Computed values

Formula; System; Method; Remark; Result
third intermediate in the aqueous cleavage of the Si-N bond of Si(NH2)3-NH2 (a cluster model of silicon nitride) by F⁻; "3 further explicit waters, etchant at 1 mol/L, associative path; at this point: adduct"; B3LYP-D4/C-PCM; -; "Si–N distance to the leaving group 2.001 Å; d(Si–F) of the new bond 1.732 Å; new bond–leaving group bond angle 179 °"
bare monoclinic HfO2(-111); one impact of a neutral 25 eV Ar atom, incident at 30° from the normal, on a line that passes 1.97 Å from O 1.0 Å below the top and 0.48 Å from Hf 1.5 Å below the top, slab at 0 K; r2SCAN molecular dynamics; one trajectory, not a mean; "largest depth attained by Ar along the inward normal from the uppermost host atom (negative above it) -0.08 Å; closest approach d_min of the incident particle to any Hf atom 1.62 Å; closest approach d_min of the incident particle to any O atom 2.10 Å; maximum O recoil energy in the slab 0.96 eV; maximum Hf recoil energy in the slab 7.94 eV"